Simulation summary

| Compound | Space group | Case | Functional | Remark | Result |
|---|---|---|---|---|---|
| In3AsP2 | P4mm | (110) surface, 8.5 Å film | PET-OMat-S (machine-learned potential) | - | γ_surf 0.28 J m⁻² |
| VSi₃C₄ | P3m1 | N_{C} center (site 4 of 4), site fraction 1/16 | DFT (PBE) | - | near-Fermi-level density of states (DOS, window half-width ≈ 0.4 eV) 0.265 states/eV per atom; net μ_spin per cell 0.000 Bohr magnetons; max. atomic spin moment m_s 0.000 Bohr magnetons |
| HgZnS₂ | P3m1 | Ag_{Hg} center (site 1 of 2), site fraction 1/8 | DFT (PBEsol) | doubtful: the moment doesn't fit the electron count, so bands are partly filled on this k-mesh | net μ_spin per cell 0.559 Bohr magnetons; max. atomic spin moment m_s 0.077 Bohr magnetons |
| rhombohedral CrBr₃ | - | isolated sheet, layer count 1 | hybrid DFT (HSE06) | - | max. atomic spin moment m_s 3.102 Bohr magnetons |
| Mg3Al3Cd | Cm | - | PET-OMat-S (machine-learned potential) | - | G_Hill 17.83 GPa; Young's modulus (Voigt–Reuss–Hill average) 47.52 GPa; ω_max(Γ) of the simulation cell 284.9 cm^-1 |
| monoclinic Ga₂O₃(100) slab | - | d_slab = 18.2 Å | DFT (PBE) | - | γ_surf 0.47 J m⁻² |
| CaV₂O₆(010) slab | C2/m | d_slab = 3.7 Å | DFT (PBE) | - | electron affinity (EA) 4.69 eV |
| beta-Ge3N4 | P63/m | (0001) surface, 4.7 Å film | DFT-LDA | doubtful: it includes the strain energy of another functional's geometry | γ_surf 2.47 J m⁻² |